{"formula": "Ti2SnO6", "sg": "C222", "xc": "r2SCAN meta-GGA", "remark": "doubtful: it includes the strain energy of another functional's geometry", "formation energy [eV/atom]": -2.61}
{"formula": "ordered Ga₀.₂Al₀.₈P₀.₆As₀.₄", "sg": "Cm, No. 8", "case": "V_As⁰ (next to 1 Al and 3 Ga), supercell size: 30 atoms", "xc": "vdW-DF-C09", "remark": "doubtful: the moment doesn't fit the electron count, so bands are partly filled on this k-mesh", "computed widest gap near the Fermi level [eV]": 0.424, "computed gap between filled and empty levels [eV]": 0.000}
{"formula": "Ba₂OS", "sg": "P3m1, No. 156", "case": "(11-20) surface plane, 6.9 Å thick film", "xc": "HSE06@PBE", "electron affinity [eV]": 1.56}
{"formula": "ordered In₀.₅Al₀.₅N", "sg": "Pmc2₁, No. 26", "xc": "PBE0@PBE", "computed band gap [eV]": 2.99, "experimental value": "In0.5Al0.5N (alloy, wurtzite, P63mc): optical gap = 2.56 eV (film, sputtered on sapphire, degenerate n-type 10^20-10^21 cm-3, Burstein-Moss shifted)"}